G0W0@ωB97X-D3(BJ)//ωB97X-D3(BJ) predicts that gaseous InMe2(PH3) (name: dimethyl(phosphine)indium) (remark: not checked against measurements) has a negative of the energy of occupied level 13 relative to vacuum, counted from the highest, degenerate levels grouped of 21.8 eV, a negative of the energy of occupied level 14 relative to vacuum, counted from the highest, degenerate levels grouped of 23.1 eV and a negative of the energy of occupied level 15 relative to vacuum, counted from the highest, degenerate levels grouped of 23.3 eV.

G0W0@ωB97X-D3(BJ)//ωB97X-D3(BJ) gives gaseous Si(NMe2) (name: (dimethylamido)silicon) (remark: not checked against measurements) a negative of the energy of occupied level 13 relative to vacuum, counted from the highest, degenerate levels grouped of 23.3 eV and a negative of the energy of occupied level 14 relative to vacuum, counted from the highest, degenerate levels grouped of 28.2 eV.

G0W0@ωB97X-D3(BJ)//ωB97X-D3(BJ) predicts that gaseous AsMe2Ph (name: dimethyl(phenyl)arsine) has a negative of the energy of occupied level 13 relative to vacuum, counted from the highest, degenerate levels grouped of 17.9 eV and a negative of the energy of occupied level 14 relative to vacuum, counted from the highest, degenerate levels grouped of 19.6 eV.

G0W0@ωB97X-D3(BJ)//ωB97X-D3(BJ) predicts that gaseous PdF4 (name: palladium tetrafluoride) (remark: not checked against measurements) has a negative of the energy of occupied level 13 relative to vacuum, counted from the highest, degenerate levels grouped of 18.7 eV, a negative of the energy of occupied level 14 relative to vacuum, counted from the highest, degenerate levels grouped of 19.0 eV, a negative of the energy of occupied level 15 relative to vacuum, counted from the highest, degenerate levels grouped of 19.3 eV, a negative of the energy of occupied level 16 relative to vacuum, counted from the highest, degenerate levels grouped of 36.2 eV and a negative of the energy of occupied level 17 relative to vacuum, counted from the highest, degenerate levels grouped of 37.0 eV.

G0W0@ωB97X-D3(BJ)//ωB97X-D3(BJ) predicts that gaseous CH2OMe (name: methoxymethyl radical) (remark: not checked against measurements) has a negative of the energy of occupied level 13 relative to vacuum, counted from the highest, degenerate levels grouped of 32.8 eV.

G0W0@ωB97X-D3(BJ)//ωB97X-D3(BJ) gives gaseous SeO(OH) (name: hydroxooxoselenium) (remark: not checked against measurements) a negative of the energy of occupied level 13 relative to vacuum, counted from the highest, degenerate levels grouped of 22.2 eV, a negative of the energy of occupied level 14 relative to vacuum, counted from the highest, degenerate levels grouped of 30.1 eV, a negative of the energy of occupied level 15 relative to vacuum, counted from the highest, degenerate levels grouped of 30.8 eV and a negative of the energy of occupied level 16 relative to vacuum, counted from the highest, degenerate levels grouped of 32.6 eV.

G0W0@ωB97X-D3(BJ)//ωB97X-D3(BJ) gives gaseous CoCp(CO)(CNMe) (name: carbonyl(cyclopentadienyl)(methyl isocyanide)cobalt) (remark: not checked against measurements) a negative of the energy of occupied level 13 relative to vacuum, counted from the highest, degenerate levels grouped of 14.7 eV, a negative of the energy of occupied level 14 relative to vacuum, counted from the highest, degenerate levels grouped of 15.2 eV, a negative of the energy of occupied level 15 relative to vacuum, counted from the highest, degenerate levels grouped of 16.4 eV, a negative of the energy of occupied level 16 relative to vacuum, counted from the highest, degenerate levels grouped of 17.3 eV, a negative of the energy of occupied level 17 relative to vacuum, counted from the highest, degenerate levels grouped of 17.7 eV and a negative of the energy of occupied level 18 relative to vacuum, counted from the highest, degenerate levels grouped of 17.7 eV.

G0W0@ωB97X-D3(BJ)//ωB97X-D3(BJ) gives gaseous SiCl2(NCO) (name: dichloro(isocyanato)silicon) (remark: not checked against measurements) a negative of the energy of occupied level 13 relative to vacuum, counted from the highest, degenerate levels grouped of 16.7 eV, a negative of the energy of occupied level 14 relative to vacuum, counted from the highest, degenerate levels grouped of 17.9 eV, a negative of the energy of occupied level 15 relative to vacuum, counted from the highest, degenerate levels grouped of 20.5 eV, a negative of the energy of occupied level 16 relative to vacuum, counted from the highest, degenerate levels grouped of 25.6 eV, a negative of the energy of occupied level 17 relative to vacuum, counted from the highest, degenerate levels grouped of 26.3 eV and a negative of the energy of occupied level 18 relative to vacuum, counted from the highest, degenerate levels grouped of 29.7 eV.

G0W0@ωB97X-D3(BJ)//ωB97X-D3(BJ) predicts that gaseous LaEt2(NH2) (name: amidodiethyllanthanum) (remark: not checked against measurements) has a negative of the energy of occupied level 13 relative to vacuum, counted from the highest, degenerate levels grouped of 23.9 eV, a negative of the energy of occupied level 14 relative to vacuum, counted from the highest, degenerate levels grouped of 24.9 eV and a negative of the energy of occupied level 15 relative to vacuum, counted from the highest, degenerate levels grouped of 25.6 eV.

G0W0@ωB97X-D3(BJ)//ωB97X-D3(BJ) predicts that gaseous TaF3Cl (name: chlorotrifluorotantalum) (remark: not checked against measurements) has a negative of the energy of occupied level 13 relative to vacuum, counted from the highest, degenerate levels grouped of 37.0 eV.

G0W0@ωB97X-D3(BJ)//ωB97X-D3(BJ) gives gaseous BF3(py) (name: trifluoro(pyridine)boron) a negative of the energy of occupied level 13 relative to vacuum, counted from the highest, degenerate levels grouped of 17.4 eV, a negative of the energy of occupied level 14 relative to vacuum, counted from the highest, degenerate levels grouped of 17.7 eV, a negative of the energy of occupied level 15 relative to vacuum, counted from the highest, degenerate levels grouped of 18.6 eV and a negative of the energy of occupied level 16 relative to vacuum, counted from the highest, degenerate levels grouped of 19.7 eV.

G0W0@ωB97X-D3(BJ)//ωB97X-D3(BJ) predicts that gaseous Bi(NMe2) (name: (dimethylamido)bismuth) (remark: not checked against measurements; a ground state's spin is unsure) has a negative of the energy of occupied level 13 relative to vacuum, counted from the highest, degenerate levels grouped of 18.4 eV, a negative of the energy of occupied level 14 relative to vacuum, counted from the highest, degenerate levels grouped of 20.1 eV, a negative of the energy of occupied level 15 relative to vacuum, counted from the highest, degenerate levels grouped of 20.1 eV, a negative of the energy of occupied level 16 relative to vacuum, counted from the highest, degenerate levels grouped of 22.8 eV and a negative of the energy of occupied level 17 relative to vacuum, counted from the highest, degenerate levels grouped of 27.2 eV.

G0W0@ωB97X-D3(BJ)//ωB97X-D3(BJ) gives gaseous RhCp(PF3) (name: (cyclopentadienyl)(trifluorophosphine)rhodium) (remark: not checked against measurements; a ground state's spin is unsure) a negative of the energy of occupied level 13 relative to vacuum, counted from the highest, degenerate levels grouped of 16.8 eV, a negative of the energy of occupied level 14 relative to vacuum, counted from the highest, degenerate levels grouped of 17.9 eV, a negative of the energy of occupied level 15 relative to vacuum, counted from the highest, degenerate levels grouped of 18.0 eV, a negative of the energy of occupied level 16 relative to vacuum, counted from the highest, degenerate levels grouped of 18.4 eV, a negative of the energy of occupied level 17 relative to vacuum, counted from the highest, degenerate levels grouped of 18.7 eV and a negative of the energy of occupied level 18 relative to vacuum, counted from the highest, degenerate levels grouped of 21.9 eV.

G0W0@ωB97X-D3(BJ)//ωB97X-D3(BJ) gives gaseous Mo(NtBu)2(OH) (name: bis(tert-butylimido)(hydroxo)molybdenum) (remark: not checked against measurements) a negative of the energy of occupied level 13 relative to vacuum, counted from the highest, degenerate levels grouped of 12.8 eV, a negative of the energy of occupied level 14 relative to vacuum, counted from the highest, degenerate levels grouped of 13.1 eV, a negative of the energy of occupied level 15 relative to vacuum, counted from the highest, degenerate levels grouped of 13.9 eV, a negative of the energy of occupied level 16 relative to vacuum, counted from the highest, degenerate levels grouped of 15.1 eV, a negative of the energy of occupied level 17 relative to vacuum, counted from the highest, degenerate levels grouped of 15.5 eV and a negative of the energy of occupied level 18 relative to vacuum, counted from the highest, degenerate levels grouped of 16.3 eV.

G0W0@ωB97X-D3(BJ)//ωB97X-D3(BJ) gives gaseous Rh(MeCp)(C2H4) (name: (ethylene)(methylcyclopentadienyl)rhodium) (remark: not checked against measurements) a negative of the energy of occupied level 13 relative to vacuum, counted from the highest, degenerate levels grouped of 14.1 eV, a negative of the energy of occupied level 14 relative to vacuum, counted from the highest, degenerate levels grouped of 14.7 eV, a negative of the energy of occupied level 15 relative to vacuum, counted from the highest, degenerate levels grouped of 15.3 eV, a negative of the energy of occupied level 16 relative to vacuum, counted from the highest, degenerate levels grouped of 16.9 eV, a negative of the energy of occupied level 17 relative to vacuum, counted from the highest, degenerate levels grouped of 18.0 eV and a negative of the energy of occupied level 18 relative to vacuum, counted from the highest, degenerate levels grouped of 18.7 eV.

G0W0@ωB97X-D3(BJ)//ωB97X-D3(BJ) gives gaseous Si(SiCl3)Cl2 (name: dichloro(trichlorosilyl)silicon) (remark: not checked against measurements) a negative of the energy of occupied level 13 relative to vacuum, counted from the highest, degenerate levels grouped of 17.0 eV, a negative of the energy of occupied level 14 relative to vacuum, counted from the highest, degenerate levels grouped of 18.4 eV, a negative of the energy of occupied level 15 relative to vacuum, counted from the highest, degenerate levels grouped of 18.5 eV, a negative of the energy of occupied level 16 relative to vacuum, counted from the highest, degenerate levels grouped of 25.6 eV, a negative of the energy of occupied level 17 relative to vacuum, counted from the highest, degenerate levels grouped of 26.2 eV and a negative of the energy of occupied level 18 relative to vacuum, counted from the highest, degenerate levels grouped of 26.7 eV.